Calculated properties

NH$_2$/NH$_3$-terminated GaN(0001) (3:1 ratio, one ligand on every top Ga), etch step *Ga + *NH2 + HF(g) + HF(g) → *Ga-F + HF(g) + NH3(g) (HF turning NH2 into NH3, with a second HF as the proton's relay), 1.05 nm² cell; r²SCAN+rVV10 (remark: not checked against measurements; includes a rearrangement after desorption; the polar slab has an unscreened field); energy change on desorption of both gaseous products -0.54 eV
SrO-terminated tetragonal SrTiO$_3$(001), hydroxylated, bearing 3.3 μ2-OH between Sr pairs and 3.3 lattice OH per nm², etch step *Sr + *OH + HF(g) + HF(g) → *Sr-F + HF(g) + H2O(g) (HF turning OH into H2O, with a second HF as the proton's relay, with its F going to Sr), 1.21 nm² cell; ωB97M-V//r²SCAN+rVV10 (remark: not checked against measurements; a better way to the gas may need less; other bonds change too; the surface is metastable, as it has a lower form); energy change on desorption of both gaseous products 2.80 eV
(101)-oriented α-cristobalite SiO$_2$ with 4.9 single surface silanol groups per square nanometer, etch step (*NH)SiF2(CH3) + HF(g) + NH3(g) → *NH2 + NH3(g) + SiF3(CH3)(g) (HF breaking the last Si-N back bond, with NH3 as the proton's relay), 1.63 nm² cell; HSE06-D3(BJ)//r²SCAN+rVV10 with a ωB97M-V cluster correction (remark: not checked against measurements; a better way to the gas may need less); ΔE for desorbing both volatile reaction products 0.82 eV